Within PBEsol (partly with r²SCAN force constants) + T-matrix and Boltzmann transport, interstitial Cu in zincblende AsIn (charge state +1, free-carrier scattering neglected, defect concentration 1 × 10²⁰ cm⁻³, T = 300 K, RTA) (remark: the same calculation in r2SCAN missed its lab check on dopants that give free carriers; the defect's scattering is probably a little low; the host's gap nearly or wholly closes in this functional) is found to have an upper cutoff frequency for 50% of the cumulative phonon thermal conductivity of 0.84 THz and a phonon mean free path (MFP) at which cumulative κ reaches 50% of the total of 370 nm. Within HSE06 (partly with r²SCAN force constants) + T-matrix and Boltzmann transport, Sr on Al's site in wurtzite AlN (P63mc) (charge -1, no free-carrier scattering, 1e20 defects/cm³, 300 K, relaxation-time approximation) (remark: the same calculation in r2SCAN missed its lab check on dopants that give free carriers; the defect's scattering is probably a little low) is found to have an upper cutoff frequency for 50% of the cumulative phonon thermal conductivity of 6.0 THz and a phonon mean free path (MFP) at which cumulative κ reaches 50% of the total of 60 nm. Within r²SCAN + T-matrix and Boltzmann transport, a Ta-on-C substitution in 3C-CSi (#216) (charge state +3, off-site Ta (interstitial–vacancy-like), free-carrier scattering neglected, defect concentration 1×10²⁰ cm⁻³, 300 K, RTA) (remark: this method missed its lab check on dopants that give free carriers; the defect's scattering is probably a little low; may not be converged in the phonon mesh) is found to have an upper cutoff frequency for 50% of the cumulative phonon thermal conductivity of 1.7 THz and a phonon mean free path (MFP) at which cumulative κ reaches 50% of the total of 2100 nm. A substitutional N atom in cubic diamond (C) (charge state +1, free-carrier scattering neglected, defect concentration 1 × 10²⁰ cm⁻³, T = 300 K, RTA) was studied in PBEsol (partly with r²SCAN force constants) + T-matrix and Boltzmann transport (remark: the same calculation in r2SCAN missed its lab check on dopants that give free carriers), where its upper cutoff frequency for 50% of the cumulative phonon thermal conductivity equals 12 THz and its phonon mean free path (MFP) at which cumulative κ reaches 50% of the total equals 570 nm.